Computed values

* 4H-SiC [P63mc], Mg on Si's site next to interstitial H, 4H polytype, charge 0, spin 1/2, on the quasi-cubic site of Si, about C1 symmetry, nucleus: H with 1 C at 1.08 Å and 1 Mg at 1.75 Å, part of the defect, 3.04 Å from the atom with the most spin: HSE06 isotropic ¹H HFCC a_iso 0.24 MHz, axial component b of the ¹H hyperfine tensor (with A∥ = a + 2b) 1.51 MHz, Voronoi spin population of the atom 0.004 electrons
* p(2×2)-O/Ir(111) (0.25 ML, fcc hollow), C atom (bonded to O, and to Ir of the surface) of intact adsorbed Mo(CO)6, coverage 0.98 per nm²: RPBE ΔSCF on r²SCAN+rVV10 geometries (remark: not checked against measurements; partly dissociated, with a bond stretched by over 18%; at best metastable, as a reacted form is lower; a bond of the surface opens) chemical shift ΔEb of the C 1s photoelectron line after adding the work function of the surface without adsorbates, taking C attached to O and Mo in gas-phase Mo hexacarbonyl as zero -1.64 eV
* clean platinum (111) surface, reaction [C5H7O2]* + Ru(tmm)(CO)3 → [C5H7O2]Ru(tmm)(CO)2* + CO (Ru(tmm)(CO)3 = tricarbonyl(trimethylenemethane)ruthenium) at a full inhibitor layer of acetylacetone (enol) (bound by Hacac → C5H7O2* + ½ H2; 2.4 per nm²), 1.67 nm² cell: rev-vdW-DF2//r²SCAN+rVV10 (remark: not checked against measurements; an unconfirmed saddle) apparent activation energy relative to the separated reactants 1.27 eV, transition-state energy relative to the adsorbed state 1.84 eV
* single Cu adatom on the Mo_0.75Pt_0.25 top layer of Mo(110): r²SCAN+rVV10 (remark: the added element's arrangement is assumed) dTS(ad–Mo), shortest, lowest-barrier hop 2.46 Å, Δz from the clean surface's topmost atom, at the saddle point of the hop with the lowest activation energy 1.97 Å, net Bader charge at the saddle point of the lowest-energy hopping path -0.19 e, unsigned Hirshfeld spin moment of the adatom in the transition state for the easiest hop 0.00 Bohr magnetons
* titanium [P63/mmc, no. 194], oxygen atoms inserted at random interstitial positions, 6.2 per 100 lattice sites: PBEsol DOS at EF 0.88 states/(eV atom)
* NiCl2 bulk [R-3m], etch reaction NiCl2(s) + dmpe(g) → NiCl2(dmpe)(g) (dmpe = 1,2-bis(dimethylphosphino)ethane): r²SCAN+rVV10 (remark: another spin state is close in energy) total reaction energy per atom removed -0.53 eV
* diplatinum silicide [I4/mmm, no. 139], Pt vacancy: r²SCAN + transition-state theory with r²SCAN vibrations (remark: this method missed its lab check on diffusion in compounds) lg D of the defect itself, ⊥ c, 300 °C, D in cm² s⁻¹ -13.0
* amorphous SiO2 film surface with an areal OH density of 4.1/nm², reaction O-[C5H13O2Si]* + Hf(MeCp)2Me(OMe) → O-Hf(MeCp)2(OMe)* + [C5H13O2Si]Me (Hf(MeCp)2Me(OMe) = methoxo(methyl)bis(methylcyclopentadienyl)hafnium) at a full inhibitor layer of trimethoxy(propyl)silane (bound by Si(nPr)(OMe)3 + H* → SiC5H13O2* + CH4O; 2.8 per nm²), 1.45 nm² cell, gas at 10 Pa: transition-state theory on HSE06-D3(BJ)//r²SCAN+rVV10 (remark: not checked against measurements; from a constrained structure, not a true saddle; one patch of a glass that a learned potential made; the slab has a lower form; with estimated vibrations) Arrhenius activation energy of the reaction from the adsorbed state at 250 °C 4.07 eV, common logarithm of the forward reaction rate coefficient (per second, from the adsorbed state) at 250 °C -28.1, log10 γ (γ = reaction probability per collision) at 250 °C -40.7
* F-terminated β-Ga2O3(010) (11.6 F/nm²), reaction Ga(NH3)2* + 3 F* → Ga vacancy + GaF3(NH3)2(g) at a top Ga atom (originally bonded to 3 F and 2 O), 1.37 nm² cell: HSE06-D3(BJ)//r²SCAN+rVV10 (remark: not checked against measurements; a state may be metastable; the surface is metastable, as it has a lower form) energy change on desorption of the etch product 4.27 eV
* the gas-phase dissociative ionization e⁻ + CH3CF3 → CF3CH2 + H⁺ + 2 e⁻, parent molecule: 1,1,1-trifluoroethane: B2GP-PLYP-D3(BJ)//ωB97X-D3(BJ) (remark: this method's mean absolute error is over its lab check's limit) thermodynamic threshold (T = 0 K) 17.99 eV
* indium phosphide [F-43m, no. 216], 1/2[1-10](110) slip: r2SCAN (remark: not checked against measurements) γus (normal and lateral relaxation) 1206 mJ/m², normalized displacement at the GSFE curve maximum, with sideways relaxation also allowed 0.5
* interstitial H atom in the vicinity of the a-HfO2/a-In3GaZn2O8 interface, 0.6 Å into the amorphous HfO2 from interface 1, bonded to 1 O at charge +1, bonded to 2 Hf + 1 Zn at charge -1: HSE06 (remark: one site in one model) total spin magnetisation in charge state -1 0.00 Bohr magnetons, closest-neighbor bond length of the H atom, to Zn, charge state -1 1.878 Å, Q(H) from IAO analysis, charge state -1 -0.37 e
* La2InGe2 [P4/mbm, no. 127], r2SCAN structure: r²SCAN + SOC Fermi velocity averaged over the Fermi surface 4.72 ×10⁵ m/s
* ZB gallium arsenide, Pt substitutional on Ga: HSE06 (remark: a charge may not be stable) minimum stable charge state -2 e
* Ca/Hf co-doped rocksalt GaN with 12.5% Ca and 12.5% Hf on the cation sites, stress-free, one quasi-random Ga36Ca6Hf6N48 cell: HSE06 on r²SCAN+rVV10 geometries (remark: this method missed its lab check) computed band-gap energy (counting any defect levels) 2.9 eV
* Si(001)-(2×1):H surface, apart from the reacting sites, reaction Si2H6(g) → Si2H5* + H* (dissociative adsorption) at the two atoms of one dimer (bare Si and bare Si), 2.36 nm² cell: transition-state theory on HSE06-D3(BJ)//r²SCAN+rVV10 (remark: r2SCAN+rVV10 missed its lab check on barriers) log10 r (r in s⁻¹ per free site), from the gas phase at 1 Torr and 400 °C 4.7, log10 r (r in s⁻¹ per free site), from the gas phase at 1 Torr and 600 °C 4.0, log10 r (r in s⁻¹ per free site), from the gas phase at 1 Torr and 800 °C 3.6, log10 r (r in s⁻¹ per free site), from the gas phase at 1 Torr and 1000 °C 3.4, log10 k_ads→TS (k in s⁻¹) at 400 °C 11.1, log10 k_ads→TS (k in s⁻¹) at 600 °C 11.4
* interstitial oxygen at the Σ = 9 (221)[1-10] symmetrical tilt grain boundary in RuAl with the CsCl structure, one solute atom per 0.80 nm²: RPBE (remark: not checked against measurements) Rice-Wang strengthening energy per solute atom (positive = strengthening, negative = embrittling), solute left at its as-cleaved site -0.76 eV
* non-polar orthorhombic (Pbcn) Hf0.5Zr0.5O2 with Sn on 6.25% of the cation sites, stress-free, one quasi-random Hf15Zr15Sn2O64 cell: PBEsol (remark: not checked against measurements) shortest pseudocubic lattice parameter 4.940 Å, intermediate edge length of the pseudocubic cell 5.198 Å, largest of the three pseudocubic cell lengths 5.693 Å
* (001)-oriented polar orthorhombic Hf0.5Zr0.5O2 (space group Pca2_1) between short-circuited (110)-oriented platinum electrodes, 8 cation planes thick, ordered alloy, fcc Pt strained to fit the film, abrupt single-domain model, polarization counted from cubic fluorite: LDA on r²SCAN+rVV10 geometries (remark: the same calculation in HSE06 missed its lab check; the electrode is strained by up to 5.7%; an electrode reconstructed) electron barrier Φe at the interface with negative bound polarization charge 2.24 eV, electron SBH at the interface on the head side of the polarization vector 2.69 eV, hole Schottky barrier height with polarization pointing away from the interface 1.76 eV, hole Schottky barrier height with polarization pointing toward the interface 1.31 eV
* hydroxylated bixbyite In2O3(111) (3.4 bridging OH nm⁻²) after exchange of 1.1 OH nm⁻² for Cl, 1.78 nm² cell: r²SCAN+rVV10 N_broken (back bonds, per cell) 0.0
* clean ruthenium (0001) surface, reaction [C5H6O2]H* + Ti(NMe2)4 → [C5H6O2]Ti(NMe2)3* + HNMe2 (Ti(NMe2)4 = tetrakis(dimethylamido)titanium) at a full inhibitor layer of acetylacetone (enol) (bound by Hacac → C5H7O2* + ½ H2; 2.5 per nm²), 1.57 nm² cell: rev-vdW-DF2//r²SCAN+rVV10 (remark: not checked against measurements) apparent activation energy relative to the separated reactants -0.13 eV, transition-state energy relative to the adsorbed state 0.65 eV, adsorbed-product state energy with respect to the isolated reactants -0.67 eV, ΔE, separated reactants → separated products -0.36 eV
* amorphous InGaZnO4 (cooled at 270 K/ps), O atom (bonded to 3 In and 1 Ga; 3.03 Å from the defect) at an O vacancy holding one H (charge -1; as H on metal; the missing O was bonded to 2 In and 1 Ga; nearest metals Zn at 1.7 Å, In at 2.0 Å, In at 2.5 Å, Zn at 3.0 Å and Ga at 3.5 Å): HSE06 on r²SCAN geometries (remark: such values missed their lab check; a learned potential made the glass; it may ionize in a larger cell; metals trap two of the electrons, and in HSE06 such forms are almost never as stable as charge +1) oxygen-17 quadrupolar coupling C_Q -2.50 MHz
* gas-phase release of a singly charged hydrogen cation from H2S⁺ to form SH: ωB97M-V//ωB97X-D3(BJ) (remark: not checked against measurements) dissociation energy at 0 K 6.93 eV
* transition state of the gas-phase oxygen transfer CoCp(CO) + N2O → CoOCp(CO) + N2, triplet path, step 1 of 2: ωB97X-D3(BJ) length of the N–O bond that is cleaved in the reaction 1.29 Å, N-O MBO (bond broken on reaction) 1.21, Co-O internuclear distance for the bond formed in going from reactants to products 2.18 Å, Co-O MBO (bond formed on reaction) 0.39
* In-Ga-Zn oxide (amorphous, 3:2:1 metal atomic ratio), In atom (bonded to 4 O; to 5 O without the defect; 3.04 Å from the defect) at an O vacancy holding two H (charge 0; as two H on metals; the missing O was bonded to 2 In, 1 Ga and 1 Zn; nearest metals Zn at 1.9 Å, Ga at 2.1 Å, In at 2.5 Å, In at 3.1 Å and In at 3.6 Å): LAK on r²SCAN geometries (remark: such values missed their lab check, which had only other elements; a learned potential made the glass; the sign means little, as η is near 1) ¹¹⁵In NQCC (C_Q) -195 MHz
* AlN(0001) surface with hydrogen adatoms, reaction GeH4(g) + H* → GeH3* + H2(g) (exchange with a surface group; the molecule's H atom bonds to the surface group's H atom, and the rest of the molecule stays on the surface) at a surface Al atom, H on three top atoms in four, 1.00 nm² cell: rev-vdW-DF2//r²SCAN+rVV10 (remark: not checked against measurements) adsorption energy before reaction (negative if bound) -0.89 eV, energy of reaction between isolated reactants and isolated products -0.77 eV, reaction energy to the adsorbed product state, referenced to the separated reactants, before desorption -1.11 eV, desorption energy of the gaseous product 0.33 eV
* gas-phase ligand exchange MoCp2Cl2 + AlH3 → MoHCp2Cl + AlH2Cl: PBE0-D3(BJ)//ωB97X-D3(BJ) (remark: not checked against measurements) enthalpy change from reactants to products at 298 K -120.4 kJ mol⁻¹
* OH⁻ attack on Si(OSiH3)2(SiH3)–H (molecular model of native silicon oxide) in water with rupture of the Si–H bond, 3 further explicit waters, etchant at 1 mol/L, associative path: LC-ωPBE-D3(BJ)/SMD//B3LYP-D4 (remark: this method missed its lab check; the change with temperature is unreliable) log10 k (Eyring, per bond, k in s⁻¹, 80 °C, 1 M etchant) 4.8
* β-Si3N4(0001) with 6.0 OH and 6.0 NH per nm², ordered monolayer of the silanetriol C4H12O3Si (O-H* + R-Si(OH)3 → O-Si(OH)2R* + H2O, R = butyl), 4 molecules per nm², 2 per cell: BEEF-vdW on rev-vdW-DF2 geometries (remark: not checked against measurements; the silanes aren't cross-linked) energy of reaction per attached molecule starting from the unfunctionalised substrate and the gas (negative if downhill) -0.47 eV
* TiN(111), with a full layer of O in the places of the next N, surface Ti atom (bonded to 6 N; 3.4 Å below the surface's top heavy atom; one of 12 alike): r²SCAN on r²SCAN+rVV10 geometries (remark: an idealized termination) Ti Bader charge (ground state) 1.79 e, net Bader charge of the core-ionized titanium atom, core-hole charge included 1.42 e
* wurtzite ZnO [P63mc], Ca on Zn's site, neutral, 1e20 defects/cm³, averaged over directions: HSE06 (partly with r²SCAN force constants) + T-matrix and Boltzmann transport (remark: the same calculation in r2SCAN missed its lab check) κL reduction at 300 K 18 %, additional thermal resistivity at 300 K 4.2 m K/kW
* gas-phase dissociative ionization e⁻ + SiPhCl3 → SiPhCl2 + Cl⁺ + 2 e⁻: PBE0-D3(BJ)//ωB97X-D3(BJ) (remark: not checked against measurements) thermodynamic threshold (T = 0 K) 17.59 eV